Computed values

tetragonal Al-Ti compound Al<sub>3</sub>Ti (space group I4/mmm), complex of a titanium vacancy and a nitrogen interstitial, D022 structure
functional: PBEsol + defect scattering theory
remark: not checked against measurements
average residual resistivity per at.% over crystal directions, dilute limit: 34.3 μΩ cm per at.%